Q: What does PBEsol on HSE06 geometries give for Sb$_\text{La}$ in A-type La$_2$O$_3$ (charge -1, spin 1/2, about Cs symmetry, nucleus: O with 3 La at 2.28 to 2.33 Å, 3.02 Å from the atom with the most spin) (remark: this charge is never the stable one)?
A: The isotropic ¹⁷O hyperfine coupling a is -13.2 MHz, the axial ¹⁷O hyperfine coupling b (A∥ = a + 2b) is -2.59 MHz and the net spin on the atom (in its Voronoi cell) is 0.027 electrons.

Q: What does PBEsol (partly with r2SCAN force constants) + T-matrix and Boltzmann transport give for Mn$_\text{Ge}$ in α-Ge (neutral charge state, spin moment 3 μ$_B$, defect density 1×10²⁰ cm⁻³) (remark: the same calculation in r2SCAN missed its lab check; leaves out scattering by the defect's spin or reorientation; from a small supercell, whose images affect the defect strongly; the host's gap nearly or wholly closes in this functional)?
A: The mean phonon-defect scattering rate (0.5 THz) is 0.43 ns⁻¹, the mean phonon-defect scattering rate (1 THz) is 15 ns⁻¹, the mean phonon-defect scattering rate (1.5 THz) is 140 ns⁻¹, the mean phonon-defect scattering rate (2 THz) is 91 ns⁻¹, the mean phonon-defect scattering rate (3 THz) is 72 ns⁻¹ and the mean phonon-defect scattering rate (4 THz) is 10 ns⁻¹.